First-principles data

band alignment in G0W0 (on r2SCAN's bands) predicts that spinel zinc gallate (100) has an ionization energy (G0W0) of 8.28 eV and a depth of the G0W0 conduction band minimum below the vacuum level at the most stable surface of 3.21 eV.